Y2Co3GaO8 (P-1) / DFT (r2SCAN) / largest atomic moment 2.63 μB / magnetisation 0.00 T / lead of parallel spins over the best other order -58 meV per magnetic atom
Tl3InO6 (R-3, no. 148) / hybrid DFT (HSE06) / net magnetic moment 0.00 μB/atom
Hf11Mn2Os8Ir3 (P-3m1, no. 164) / DFT (r2SCAN) / net magnetic moment 0.20 μB/atom
AcTaO4 (P21/c, no. 14), Va_O / the study of a defect (r2SCAN, against HSE06's band edges, with one trapped carrier's self-interaction removed) / mid-gap formation energy of an O vacancy at the oxygen-poor limit -1.88 eV
CaZrSb (P4/nmm, no. 129) / r2SCAN+rVV10 / net magnetic moment 0.00 μB/atom
ZnGa2GeAsP3 (Cm) / an optimally tuned hybrid with spin-orbit coupling / calculated band gap 1.90 eV
La17GdO24Cl6 (P1, no. 1) / DFT (r2SCAN) / bulk modulus 70 GPa
TiO2 (I4/mmm) / DFT (r2SCAN) / electronic permittivity behind the polarons 3.81
OsSi2P4 (Cm, no. 8), elements: metals / DFT (r2SCAN) / energy of the cheapest swap of two unlike atoms 3.20 eV
MgSO3 (R-3, no. 148) / DFT (r2SCAN) / density 2.94 g/cm³ / energy above competing phases 76 meV/atom / cohesive energy 4.66 eV/atom
ordered ZnSe0.5S0.5 (R3m, no. 160) / DFT (r2SCAN) / bulk modulus 71 GPa
SrEr2Se4 (Pnma, no. 62) / r2SCAN+rVV10 (remark: 4f moments left out) / net magnetic moment 0.00 μB/atom
K2Ca(HF2)4 (P4/nnc, no. 126) / DFT (r2SCAN) / calculated band gap 8.27 eV
(111)-oriented Cd30SnSe21S11 surface (Cm, no. 8) / DFT (r2SCAN) (remark: may be polar) / surface energy 0.40 J/m2
ordered MoSe1.5S0.5 (R3m, no. 160) / hybrid DFT (HSE06) / calculated band gap 1.54 eV
AgCu4ZnO8 (Cm, no. 8) / DFT (r2SCAN) (remark: the magnetic order is undecided) / largest atomic moment 0.98 μB / magnetisation 0.55 T / size of the spin polarisation at Fermi level 13 % / lead of parallel spins over the best other order 0.0 meV per magnetic atom
ThAgAsO (R-3m, no. 166) / DFT (r2SCAN) / density 9.08 g/cm³ / energy above competing phases 119 meV/atom / cohesive energy 5.54 eV/atom
Ba3Nb2O7(O2) (Cm, no. 8), (010)-oriented surface / DFT (r2SCAN) / surface energy 0.64 J/m2
MnHfO3 (R3c, no. 161) / HSE06, on the structure from r2SCAN+U / electronic permittivity 4.16
K2Nb6P3S6 (P63/mcm, no. 193) / DFT (r2SCAN) / shear modulus 47 GPa / Young's modulus 119 GPa
KTa8C8 (I4/mmm, no. 139) / DFT (r2SCAN) / volume 12.6 Å³/atom
cubic Cs2AgInCl6 / DFT (r2SCAN) / electronic permittivity by r2SCAN 3.44
Ta7Nb6Te26 (Ama2) / r2SCAN+rVV10 (remark: the magnetic order is undecided) / largest atomic moment 0.71 μB / magnetisation 0.05 T / size of the spin polarisation at Fermi level 6 % / lead of parallel spins over the best other order -5 meV per magnetic atom
ZnAl2O4 spinel, F_i / r2SCAN, against HSE06's band edges / defect's donor level, below the conduction-band bottom 3.50 eV / defect's acceptor level, above the valence-band top 2.48 eV / defect's deepest level, from the nearer band edge 2.48 eV
Fe6GaSb3 (R3m, no. 160) / DFT (r2SCAN) / net magnetic moment 1.50 μB/atom
ordered Hg0.5Zn0.5BeTe2 (I-4, no. 82) / G₀W₀@r2SCAN (with r2SCAN's spin-orbit coupling added) / calculated least direct gap by G0W0 with spin-orbit coupling 2.27 eV / calculated excess of the least direct gap over the band gap by G0W0 with spin-orbit coupling 0.07 eV
Zr36Cd15In3N19 (P-6m2) / DFT (r2SCAN) / net magnetic moment 0.00 μB/atom
In4GeS3 (I4/mmm) / DFT (r2SCAN) / calculated band gap 0.00 eV
Ba2La2Bi3 (P1) / r2SCAN+rVV10 / volume 38.0 Å³/atom
(311)-oriented La4NiCd surface (F-43m, no. 216), nonmagnetic calculation / DFT (r2SCAN) / surface energy 0.87 J/m2
ScPSe (Pnma, no. 62) / DFT (r2SCAN) / density 4.66 g/cm³ / energy above competing phases 59 meV/atom / cohesive energy 4.72 eV/atom / states at Fermi level 0.01 per eV per atom
Y5SnTe4 (I4/m, no. 87) / r2SCAN+rVV10 / bulk modulus 65 GPa